Simulation summary

A surface Ir atom (bonded to 9 Ir, and to F of the adsorbate; 1.2 Å below the adsorbate-free surface's top heavy atom; one of 2 alike) beside reacted XeF2 (split into Xe (on Ir) and 2 × F (on Ir)) on Ir(111)-(2×2) with 0.25 ML of O in fcc sites (surface concentration Γ = 0.98 nm⁻²) was studied in r2SCAN on r2SCAN+rVV10 geometries (remark: other products may be lower), where its Q_Bader of Ir (ground state) equals 0.32 e and its Bader charge of Ir with the core hole (hole charge included) equals 0.13 e.
an extra Ir atom in amorphous fluorosilicate glass (SiOF) with 7% F (charge +3 e, most stable site in each amorphous cell, cell-averaged) was studied in r²SCAN (remark: the glass is a bond-switching model), where its net Bader charge of Ir equals 1.50 e and its total spin magnetic moment equals 0 μB.
Within r²SCAN, an added Ir atom in a-SiO₂ (charge +2 e, most stable site in each amorphous cell, cell-averaged) (remark: a learned potential made the glass) is found to have a net Bader charge of Ir of 1.01 e and a total spin magnetic moment of 1 μB.
Within r2SCAN+rVV10, one Ir atom on defect-free freestanding single-layer 1T-PtS₂ (at its adsorption site) is found to have a net Bader charge of Ir of 0.27 e, a Hirshfeld spin population of Ir, N↑ − N↓ of 0.57 μB, a total spin magnetic moment of 1 μB, a r_min(Ir–S) of 2.16 Å and a r_min(Ir–Pt) of 2.54 Å.